DFT results

1. AsSCl in P3m1: HSE06+D3(BJ) hole mass (harmonic mean over directions) 0.929 m_e, shear modulus (Hill average) 17.83 GPa, Young's modulus (Hill average) 45.50 GPa, elastic constant C11 95.92 GPa, elastic constant C12 38.18 GPa, elastic constant C13 11.90 GPa
2. β-silver cadmium iodide (1 0 1) surface in I-42m, no. 121, 11.3 Å film: PBEsol calculated band gap 2.13 eV
3. Ba2AuTe2F2 in P-4m2, neutral Ba vacancy, 28-atom cell: mBEEF density of states within about 0.4 eV of the Fermi level 0.475 states/eV per atom
4. Mg3Y3PtCuZn in P3, neutral Y-on-Mg antisite, 27-atom cell: r2SCAN mean outward shift of the defect site's first shell of neighbours 0.072 Å, largest shift of a host atom 0.155 Å
5. Ni2CuIn2 intermetallic in P-3m1, no. 164, (10-10) face, 7.1 Å film: N12 work function 3.99 eV
6. YAgSe2 (yttrium silver selenide) in P-3m1, no. 164, (11-20) face, 12.1 Å film: HSE06 mean distance to the nearest neighbour 2.702 Å, distance between the film's outermost nuclei 10.67 Å, shortest distance between two atoms 2.589 Å
7. LaRh2Si2N in I4/mmm, (100) surface, 8.0 Å film: HSE12s (remark: doubtful: it includes the strain energy of another functional's geometry) surface energy 1.88 J/m2
8. beta-molybdenum disilicide in P6222, no. 180, Pb dopant on a Mo site (PbMo), 1 in 9: r2SCAN lattice constant a 4.692 Å, lattice constant c 6.660 Å, mean distance from the doped site to its 10 nearest neighbours 2.805 Å, change in volume per atom 5.922 %
9. LiCu2Si (lithium copper silicide) in Fm-3m, no. 225, (1 1 0) face, 4.0 Å film: optB88-vdW (remark: doubtful: it includes the strain energy of another functional's geometry) surface energy 1.12 J/m2
10. PtAg intermetallic in P-3m1, no. 164, (10-10) face, 9.6 Å film: HSE06 calculated band gap 0.00 eV
11. Sc4AuGa3 intermetallic in P4/mmm, no. 123, neutral Sc-on-Ga antisite (ScGa) (site 1 of 2), 32-atom cell, from the pure elements: HSE06 (remark: doubtful: it includes the strain energy of another functional's geometry) formation energy 1.19 eV
12. Tl3InSc4O8 (thallium indium scandium oxide) in Pm, no. 6: r2SCAN volume 17.8 Å³/atom
13. Ti2VO6 in Pnnm: CHGNet 0.3.0 (machine-learned potential) lowest optical phonon at the zone centre (negative if imaginary) -39.00 cm⁻¹
14. Fe6Co5Ni intermetallic in P-3m1, no. 164, (10-10) face, 3.4 Å film: EAM (force field) surface energy 2.04 J/m2
15. chalcopyrite ZnSnP2 in I-42d, Br substituting for P, 1 in 16: HSE06 (remark: doubtful: this method may have relaxed the cell to another structure than the given one) calculated widest gap near the Fermi level 1.170 eV, calculated gap between filled and empty levels 1.170 eV [experiment: undoped ZnSnP2 (chalcopyrite, I-42d): band gap = 1.45 eV]
16. CaRh3Sn2 in P6mm, Sr substituting for Ca, 1 in 6: PET-OMat-S (machine-learned potential) substitution energy 0.02 eV